Simulation summary

r2SCAN+D3(BJ) run on 2H-MoSe₂, Hf atom occupying a Mo lattice site, 1 out of 8 finished: substitution energy = -0.6 eV
r2SCAN+D3(BJ)-ATM run on ZrS2 (R-3m), sheet, 1 layer finished: electron band mass = 0.53 m_0
r2SCAN+SOC run on Hf₄ZnGaN₂ (P6̄m2), neutral Ga monovacancy, 32-atom simulation cell finished: density of states within about 0.4 eV of the Fermi energy = 0.398 states/eV per atom
Stillinger-Weber (force field) run on ordered Hg₀.₇₅Cd₀.₂₅Se₀.₂₅S₀.₂₅Te₀.₅ (Pm) finished: atomic volume = 30 A^3/atom